Computed values

With r2SCAN, we obtain for the (100) surface of VRh2Sn (I4/mmm) (film 6.0 angstroms in thickness) a magnetic moment per atom of 0.45 μB/atom. With r2SCAN, we obtain for a two-dimensional (2D) nanosheet of SnBiInTe4 (R3m) (1 monolayer) (remark: doubtful) an E_vac − E_CBM of 4.51 eV.